With hybrid DFT (HSE06), we obtain for TlPd2Se3 (space group P-3m1) a calculated minimum direct band gap of 0.67 eV.

With r2SCAN+DMFT at 600 K, paramagnetic, with an assumed rate for phonons, we obtain for AgO4Ru (space group I41/a) (remark: with mostly assumed scattering) a ρ(T = 600 K) calculated within DMFT of 201 micro-ohm cm and a S (DMFT, 600 K) of 6.1 μV K⁻¹.

Calculations on Mg4Se3Te (space group Pmn21) with r2SCAN+rVV10 yield an E_form of -1.34 eV per atom.

With r2SCAN+rVV10, we obtain for the (102) surface of Cu2GaBSe4 (space group I-4) a specific surface energy of 0.58 J m⁻².